{"formula": "3-atom Cu cluster on the bare RuO₂(110) surface", "case": "lowest form found, unreacted with the surface", "xc": "PBEsol", "remark": "the same calculation in r2SCAN+rVV10 missed its lab check; the slab's magnetism may be an artefact", "average adatom–adatom binding energy per atom of the cluster, isolated-adatom reference (positive = attractive) [eV]": 0.70, "energy to remove one atom from the cluster as an isolated adatom [eV]": 0.62, "excess energy per atom relative to the bulk metal [eV]": 0.91, "Eb = (E_slab + n E_atom − E_cluster/slab)/n [eV]": 3.16}
{"formula": "TiO₂ (structure type: anatase)", "case": "(100) film at +3% biaxial strain, space group Imma", "xc": "PBEsol", "remark": "not checked against measurements", "lowest Γ-point optical phonon frequency (24-atom cell, no LO-TO splitting) [1/cm]": 50, "maximum zone-center optical frequency ω_max for the 24-atom cell excluding LO-TO splitting [1/cm]": 787}